First-principles data

With r2SCAN, we obtain for Cu<sub>3</sub>AlGa<sub>2</sub>O<sub>6</sub> in C2/m (remark: doubtful) a hole effective mass (harmonic mean over directions) of 2.099 mₑ.